Computed values

Zr2NC(11-20) surface in No. 166, 4.9 Å film / MACE-MPA-0 (machine-learned potential) / E_surf: 3.02 J/m2
TaNbO5(100) surface in No. 31, 7.6 Å film / DFT-LDA / E_surf: 0.82 J/m2